Computed values

r2SCAN on HSE06 geometries predicts that Hf-site La in monoclinic HfO2 (charge +1, spin 1, about C1 symmetry, nucleus: Hf with 7 O at 2.04 to 2.18 Å, 2.04 Å from the atom with the most spin) (remark: a lower, rearranged state exists) has a Voronoi atomic spin population ρ of -0.020 electrons.

r2SCAN gives an O atom (bonded to 2 In and 2 Ga at 1.93 to 2.44 Å) in InGaZnO4 in the amorphous state (defect-free quenched configuration #6) (remark: such values missed their lab check; a learned potential made the glass) a ¹⁷O NMR quadrupolar coupling parameter C_Q of 3.68 MHz and an EFG asymmetry parameter η of 0.42.

r2SCAN + T-matrix and Boltzmann transport predicts that As-site F in zinc blende InAs (F-43m, No. 216) (defect charge +2, F in a relaxed off-site position, scattering by free carriers excluded, 1e20 defects per cm³) (remark: this method missed its lab check on dopants that give free carriers; the defect's scattering is probably a little low; the host's gap nearly or wholly closes in this functional; rough, as a distortion around the defect is nearly unstable) has a κ_L (300 K, defect IFC perturbation only) of 7.92 W m-1 K-1.

RPBE//r2SCAN+rVV10 gives the reaction Cu* + 2 HCl(g) + 2 pyridine(g) → CuCl2(py)2(g) + H2(g) (py = pyridine) at the added Cu atom (originally bonded to 3 Cu) on Cu(111) + adatom (1.37 nm² supercell) (remark: not checked against measurements) a total reaction energy per atom removed of -0.95 eV.

harmonic transition-state theory on rev-vdW-DF2 predicts that NH2N(ads) → NH2(ads) + N(ads) on the Rh(211) surface (remark: this method missed its lab check on barriers) has a log10 of the forward rate coefficient in s⁻¹ at 200 °C of 8.3, a log10 of the forward rate coefficient in s⁻¹ at 300 °C of 9.0, a log10 of the forward rate coefficient in s⁻¹ at 400 °C of 9.4 and a log10 of the reverse rate coefficient in s⁻¹ per surface site at 300 °C, for unit coverages of the reacting species of -5.1.

r2SCAN predicts that the Ru(0001)/F/Ru(0001) sandwich (hcp Ru, 3.5 F atoms per nm²) (stacking from bottom to top, close-packed rows parallel) (remark: this method missed its lab check; an idealized interface; the parted faces rebuild) has a work of separation along the weakest cleavage plane of 3.69 J/m2.

CCSD(T)//ωB97X-D3(BJ) gives the gas-phase dissociation PFCl → PCl + F (remark: not checked against measurements) a BDE(0 K) of 4.79 eV.

PBE0-D3(BJ)//ωB97X-D3(BJ) predicts that gaseous CHBrI (name: bromoiodomethyl radical) (remark: not checked against measurements) has a vertical ionization potential of 8.08 eV, a VEA of 0.68 eV, an adiabatic EA of 1.66 eV and a vertical detachment energy of the anion of 2.60 eV.

HSE06 predicts that interstitial O in diamond-cubic Ge (Fd-3m) (at the measured lattice, charge 0, C1 but nearly C2 symmetry) has a mean bond length d_O–Ge from the defect O to its 2 nearest Ge atoms (64-atom host supercell, 1×1×1 k-mesh) of 1.763 Å.

LDA gives wurtzite Al0.75Sc0.25N:Zn (6.25% of cation sites) with compensating N vacancies (2.08% of N sites) (0 GPa, Al33Sc12Zn3N47 quasirandom supercell, single configuration) (remark: not checked against measurements) a unit-cell parameter a of 3.215 Å and a c of 4.980 Å.

PBEsol predicts that the band of the Si-H stretch of SiH bonded to four Si (one mode per cell) at the reacting site after the step Si2H6(g) → Si2H5* + H* (at an adatom and the nearest rest atom (bare Si and bare Si)) on clean Si(111)-2×2 with adatoms (1.5 nm² surface cell) (remark: not checked against measurements; the product may have lower forms) has an IR intensity per cell from the dynamic dipole normal to the surface of 38 km/mol.

HSE06 on r2SCAN geometries predicts that an O atom (bonded to 1 In and 3 Ga; 3.16 Å from the defect) at an O vacancy (charge 0; the missing O was bonded to 1 In and 2 Ga; nearest metals Ga at 1.6 Å, Ga at 1.7 Å, In at 2.2 Å, In at 3.3 Å and Ga at 3.5 Å) in amorphous In-Ga oxide (In:Ga = 1:2) (remark: such values missed their lab check; a learned potential made the glass) has a ¹⁷O NMR quadrupolar coupling parameter C_Q of 2.13 MHz.